DFT results

crystal & space group & case & method & remark & mean distance from I to its 3 nearest neighbours [Å] \\
\hline
Rb2Au6P2IBr & P3m1 & (2,2) superlattice & PBEsol & doubtful & 2.815 \\